orthorhombic GeSi2O6 [C222], [100] axis strained uniaxially by +1%
functional: DFT-r2SCAN
energy difference ΔE with respect to the unstrained lattice: 0.574 meV per atom
uniaxial stress (tension positive): 1.278 GPa

tetragonal CsLaMoO5 [P4/nmm], at 3 GPa
functional: vdW-DF-C09
volume: 16.8 Å3/atom